interstitial H near the interface of amorphous Al2O3 on β-Ga2O3(-201) (5.3 Å into the amorphous Al2O3 from interface 1, bonded to 1 O at charge +1, bonded to 2 Al at charge -1) was studied in HSE06 (remark: one site in one model; a metastable level; this method missed its lab check; includes rebonding), where its vertical level above valence band of β-Ga2O3 (charge 0 to -1) equals 4.68 eV, its relaxation energy after the vertical transition (charge 0 to -1) equals 2.23 eV, its vertical level above valence band of β-Ga2O3 (charge -1 to 0) equals 0.68 eV, its relaxation energy after the vertical transition (charge -1 to 0) equals 1.78 eV and its mass-weighted displacement ΔQ between the charge states (0/-1) equals 2.9 amu^½ Å.